When the rocksalt cerium antimonide(001) surface (6.3 Å thick film) is calculated with PBEsol, the total magnetic moment per atom is 0.47 μB per atom.
When Nb<sub>W</sub> (site 2 of 2) in Ir1 Rh2 W1 (space group Amm2, No. 38) (1 out of 8) is calculated with r2SCAN+SOC, the ΔE<sub>sub</sub> is -1.30 eV.
We ran r2SCAN+rVV10 on the (001) surface of CoTi2S4 (space group C2/m) (5.1 Å film) and found that its calculated E<sub>g</sub> is 0.00 eV.
When As1 Ti1 Zr1 (space group I4/mmm, No. 139) is calculated with r2SCAN, the atomic volume is 17.7 A^3/atom.
We ran r2SCAN+SOC on Ca10 Hg5 In1 (space group Cmmm, No. 65) (dopants on nearby sites) (remark: doubtful: it includes the strain energy of another functional's geometry) and found that its E<sub>int</sub> of the pair (< 0 for attraction) is -0.053 eV.
We ran PBEsol+DMFT on FePt5 (space group P-62m) and found that its largest local d moment surviving at long times in the paramagnet is 2.975 μB and its max. d-shell μ<sub>inst</sub> is 3.103 μB.
When neutral V<sub>Pd</sub> (next to 12 Au) in Au7 Pd3 (space group C2/m, No. 12) (30-atom supercell, Au-rich conditions) is calculated with BEEF-vdW (remark: doubtful: it includes the strain energy of another functional's geometry), the formation energy is 0.37 eV.
When Ti6AlAs2 (space group P31m) is calculated with PBEsol, the electronic density of states near the Fermi level (within about 0.4 eV) is 0.621 states/eV per atom.
We ran HSE06 on the Fe1 Ge1 Hf1(001) surface (space group P4/nmm, No. 129) (12.4 Å thick film) and found that its work function φ is 3.78 eV.
When Be substituting for Ni in wolframite-type NiMoO4 (space group P2/c) (1 in 4) is calculated with r2SCAN+rVV10 (remark: not the ground state), the ΔE<sub>sub</sub> is -2.76 eV.
When Hf3ZrSe7Te (space group P3m1) is calculated with HSEsol, the electronic density of states near the Fermi level (within about 0.4 eV) is 0.127 states/eV per atom.
We ran HSE06 on the Ge1 O6 Ti2(001) surface (space group P4<sub>2</sub>/mnm, No. 136) (17.6 Å thick film) and found that its E<sub>surf</sub> is 1.95 J m⁻².